Simulation summary

Q: What does MS0 give for a neutral Ba vacancy (V_Ba) in BaSiF6 [Fm-3m, cubic] (calculated in a cell of 32 atoms)?
A: The net spin magnetisation per cell is 2 Bohr magnetons and the maximum local spin moment is 0.191 Bohr magnetons.

Task: estimate the DFT (r2SCAN) result for a neutral Hg vacancy (V_Hg) in ZnHgCd2S4 [P1, triclinic] (calculated in a cell of 32 atoms) (remark: doubtful: the moment doesn't fit the electron count, so bands are partly filled on this k-mesh).
Answer: net spin magnetisation per cell 1.491 Bohr magnetons and maximum local spin moment 0.198 Bohr magnetons

Task: estimate the vdW-DF-cx result for Cr incorporated on the Al sublattice (Cr_Al) in AlTi4N3 [P63/mmc, hexagonal] (doped with 12.5% chromium) (remark: doubtful: the moment doesn't fit the electron count, so bands are partly filled on this k-mesh).
Answer: net spin magnetisation per cell 3.202 Bohr magnetons and maximum local spin moment 2.994 Bohr magnetons

Q: What does DFT (LDA) give for Pb incorporated on the In sublattice (Pb_In) in AlInZnTe4 [I-4, tetragonal] (site fraction 1/8) (remark: doubtful: the moment doesn't fit the electron count, so bands are partly filled on this k-mesh)?
A: The net spin magnetisation per cell is 0.739 Bohr magnetons and the maximum local spin moment is 0.148 Bohr magnetons.